## Zr4C2Te (space group R-3m)
DFT-r2SCAN results
N(EF): 0.35 per eV per atom

## Ag6F12Re (space group R-3)
DFT-r2SCAN results
N(EF): 0.39 per eV per atom

## ScMgRhIr (space group F-43m)
DFT-r2SCAN results
N(EF): 0.40 per eV per atom

## Co8N (space group Fm-3m)
DFT-r2SCAN results
N(EF): 0.77 per eV per atom